Simulation summary

Compound  System  Theory  Remark  C-Si bond length of the newly formed bond in the product [Å]  In-Si bond length of the newly formed bond in the product [Å]
otherwise clean Si$_{0.5}$Ge$_{0.5}$(001)-(2×1) coherently strained to Si (−2.0% strain)  reaction In(CH3)2* → InCH3* + CH3* (decomposition of an adsorbed fragment; the group's CH3 moves to a surface Si atom that is three or more bonds from its site, and its In atom bonds to a surface Si atom that is two bonds from its site) at the two atoms of one dimer (Si-In(CH3)2 and Si-CH3), 2.36 nm² slab cell  r2SCAN+rVV10  a state with two lone dangling bonds may have a lower, spin-polarized form; one random arrangement of the alloy  1.88  2.65